DFT results

Calculations on RhSn2 (I4/mcm) with BLYP yield a D(E) averaged from about 0.2 eV below to about 0.2 eV above EF of 0.406 states/eV per atom.
With HSE, we obtain for BaLaNiSbO6 (Cm) (at 8 GPa) a distance from antimony to the furthest atom in its first coordination sphere of 1.977 Å and a relative change in volume ΔV/V0 of -4.733 %.
Calculations on GaAl5P5As (P3m1) (ε_biax = -3.6% in the (0001) plane) with sX-LDA yield a theoretical smallest valence-to-conduction band gap at the same k-point of 2.380 eV.
Calculations on Sr2ScInTe4 (P2/m) with PET-OMat-S (machine-learned potential) (remark: without LO-TO splitting) yield a top zone-centre optical mode of 185 cm^-1.
Calculations on Zn4Hg3Se3Te4 (R3m) (+2% biaxial strain in the (0001) plane, other dimensions held) with r²SCAN yield a mean nearest-neighbor separation of 2.647 Å, a smallest first-neighbour distance of selenium of 2.469 Å and a distance from selenium to the furthest atom in its first coordination sphere of 2.677 Å.
Calculations on NaZrPO5 (C2/c) ((001) biaxial strain, ε∥ = +3.6%, ε⊥ = 0) with HSE yield an optical absorption threshold at 10 per micron of 6.250 eV, a reflectance at 589 nm of 6.975 %, a n at 589 nm of 1.718, an imaginary refractive index (589 nm) of 0.000, a n at 193 nm of 2.451 and an imaginary refractive index (193 nm) of 0.395.
With GGA-PBEsol, we obtain for VCrMnGe (F-43m) (remark: doubtful) a frequency of the lowest Γ-point optical mode (negative values denote imaginary frequencies) of 209.6 cm^-1.
Calculations on AlSCl (R3m) with r²SCAN+rVV10 yield an optical absorption threshold at 10 per micron of 5.525 eV, a reflectance at 589 nm of 11.71 %, a n at 589 nm of 2.040, an imaginary refractive index (589 nm) of 0.000, a n at 193 nm of 3.150 and an imaginary refractive index (193 nm) of 1.187.
With HSE06+BSE, we obtain for ordered Ba1.5Sr0.5SiO4 (Amm2) a refractive index at λ = 589 nm from the Bethe–Salpeter equation of 2.083.
With HSE, we obtain for RbInS2 (R-3m) (at the lattice parameters of RbRhS2) a theoretical E_gap of 3.56 eV.
With PET-OMat-S (machine-learned potential), we obtain for BiCsSe2 (R-3m) (at the lattice parameters of SmCsSe2) a single-crystal elastic constant C44 of 17.53 GPa, a polycrystalline Poisson's ratio ν (Hill average) of 0.295, a longitudinal sound velocity vl (polycrystalline) of 2.977 km/s, a polycrystalline transverse sound velocity of 1.605 km/s and an elastic Debye temperature θD of 163.9 K.
With rev-vdW-DF2, we obtain for SnGeO3 (P-31m) an optical absorption threshold at 10 per micron of 1.422 eV, a reflectance at 589 nm of 19.00 %, a n at 589 nm of 2.505, an imaginary refractive index (589 nm) of 0.293, a n at 193 nm of 2.079 and an imaginary refractive index (193 nm) of 1.088.